Computed values

compound	space group	system	theory	remark	result
alpha-PbO2-type GeO2	-	Bi at the Ge position, substitution level 1/8	r2SCAN	doubtful: the moment doesn't fit the electron count, so bands are partly filled on this k-mesh	total spin magnetic moment of the cell 0.781 Bohr magnetons; highest spin moment of any atom 0.142 Bohr magnetons
(10-10) trigonal Ca2Pd4InSn surface	P-3m1	7.9 Å thick	AM05	doubtful: it includes the strain energy of another functional's geometry	surface energy σ 1.24 J/m2
(010) monoclinic Ba2CaTaO6 surface	C2/m	11.9 Å thick	HSE06	-	work function 6.25 eV
tetragonal TiCu5In2	P4/mmm	neutral Cu vacancy defect (8-fold site), 32 atoms per supercell, pure elements as reference	HSE06	doubtful: it includes the strain energy of another functional's geometry	formation energy E_f 0.53 eV
tetragonal Y2BiO2	I4/mmm	Zr at the Bi position, substitution level 1/5	r2SCAN	-	energy of substitution 2.51 eV
tetragonal CeMo2CSi2	P4/mmm	As at the Si position, substitution level 1/8	r2SCAN	-	N(E) within ~0.4 eV of EF 1.268 states/eV per atom
Zr4NiS8	C2/m	(100) surface, 4.2 Å film	HSE06	-	calculated bandgap energy 0.00 eV
(110) orthorhombic CuGe3As4 surface	Pmn2_1	10.4 Å thick	PBEsol	-	surface energy σ 0.47 J/m2
Y3RhIn2Al3	P31m	Fe substituting for Al, 1 in 9	PBEsol	-	energy of substitution 1.79 eV
orthorhombic Sr5Cu3	Fmmm	Mn at the Cu position (8-fold site), substitution level 1/12	r2SCAN	-	energy of substitution 0.47 eV
(110) Heusler ScCu2Al surface	-	8.7 Å thick	AM05	-	surface energy σ 1.85 J/m2
orthorhombic MnCoFe6Ni16	Cmmm	-	PBEsol	-	bulk modulus B 216 GPa